[a tunnelling model on HSE06 with spin–orbit coupling] B for Si in plane 3 (site 1, with 4 Si as neighbours) at a contact of amorphous Ti0.33Si0.67 on Si, sample 4: log10 of the specific contact resistance in Ω cm² = -9.37
[a tunnelling model on HSE06 with spin–orbit coupling] In for Si in plane 2 (site 3, with 1 Mo and 4 Si as neighbours) at a contact of amorphous Mo0.33Si0.67 on Si, sample 1: log10 of the specific contact resistance in Ω cm² = -8.87
[a tunnelling model on HSE06 with spin–orbit coupling] P_Si in the film at the a-Ti0.50Si0.50/Si interface (wide sample 4, site 8, coordination: 4 Ti, 5 Si): log10 of the specific contact resistance in Ω cm² = -9.20
[a tunnelling model on HSE06 with spin–orbit coupling] Si-site P at the junction of amorphous Ti0.50(Si,Ge)0.50 with Si0.5Ge0.5 (sample no. 9, layer 3, site no. 1, local environment: 2 Ge, 2 Si): log10 of the specific contact resistance in Ω cm² = -9.37
[a tunnelling model on HSE06 with spin–orbit coupling] In-doped a-Ti0.33Si0.67/Si contact (sample 4, dopant on Si site 3 in plane 2, with 4 Si neighbors): log10 of the specific contact resistance in Ω cm² = -9.16
[a tunnelling model on HSE06 with spin–orbit coupling] Ga-doped a-Zr0.50Si0.50/Si contact (sample 1, dopant on Si site 1 in plane 4, with 4 Si neighbors): log10 of the specific contact resistance in Ω cm² = -9.32
[a tunnelling model on r2SCAN (VASP, relaxed)] Si-site Ga at the junction of amorphous Ti0.50(Si,Ge)0.50 with Si0.5Ge0.5 (sample no. 4, layer 2, site no. 1, local environment: 3 Ge, 1 Si): log10 of the specific contact resistance in Ω cm² = -9.16
[a tunnelling model on r2SCAN (VASP, relaxed, force limit: 0.01)] Al-doped a-Ti0.50Si0.50/Si contact (sample 11, dopant on Si site 1 in plane 4, with 4 Si neighbors): log10 of the specific contact resistance in Ω cm² = -9.27
[a tunnelling model on r2SCAN (VASP, relaxed)] boron dopant occupying germanium site 3 in atomic plane 1, surrounded by 3 Ti, 1 Ge and 2 Si atoms, in sample 3 of the interface between Si0.5Ge0.5 and amorphous Ti0.62(Si,Ge)0.38: log10 of the specific contact resistance in Ω cm² = -9.09
[a tunnelling model on HSE06 with spin–orbit coupling] carbon substituted for germanium on the film side of the interface between amorphous Ti0.50(Si,Ge)0.50 and the Si0.5Ge0.5 substrate (sample 2, site 1, surrounded by 3 Ti and 3 Ge): log10 of the specific contact resistance in Ω cm² = -8.87
[a tunnelling model on r2SCAN (VASP, relaxed)] C_Si in the film at the a-Ti0.50Si0.50/Si interface (wide sample 5, site 11, coordination: 4 Ti, 3 Si): log10 of the specific contact resistance in Ω cm² = -9.08
[a tunnelling model on r2SCAN (VASP, relaxed)] As-doped a-Y0.33Si0.67/Si contact (sample 4, dopant on Si site 3 in plane 3, with 4 Si neighbors): log10 of the specific contact resistance in Ω cm² = -9.41